formula, case, method, remark, indium-115 quadrupolar coupling C_Q [MHz], ηQ
a-InGaZnO (In:Ga:Zn = 4:2:3), "In atom (neighbours O at 2.03, 2.14, 2.14 and 2.23 Å; H at 1.86 Å; nearest metal Ga at 3.12 Å; 1.86 Å from the defect) at an O vacancy holding one H (charge +1; as H on metal; the missing O was bonded to 3 In; nearest metals In at 2.0 Å, In at 2.2 Å, In at 2.2 Å, Ga at 3.0 Å and Zn at 3.1 Å)", LAK on r2SCAN geometries, "such values missed their lab check, which had only other elements; a learned potential made the glass", 238, 0.62